* Ru(0001), with a quarter layer of O in hcp hollows (2×2), surface Ru atom (bonded to H, O and 9 Ru; 1.1 Å below the adsorbate-free surface's top heavy atom; one of 2 alike) beside adsorbed atomic H, coverage 0.99 per nm²: r2SCAN+rVV10 length of the Ru–H bond 1.87 Å, length of the Ru–O bond 2.01 Å, length of the shortest ruthenium–ruthenium bond 2.56 Å, maximum bond distance r_max(Ru–Ru) 2.85 Å
* bare (110) face of RuAl, surface Ru atom (bonded to H, 6 Al and 4 Ru; level with the adsorbate-free surface's top heavy atom) beside reacted SiHCl3 (split into Cl2Si (on Ru), H (on Ru) and Cl (on Al and Ru)), adsorption density 1.00 nm⁻²: r2SCAN+rVV10 (remark: other products may be lower) length of the Ru–H bond 1.84 Å, minimum Ru–Al bond length 2.56 Å, largest bond length d(Ru–Al) 2.61 Å, length of the shortest ruthenium–ruthenium bond 2.95 Å, maximum bond distance r_max(Ru–Ru) 3.00 Å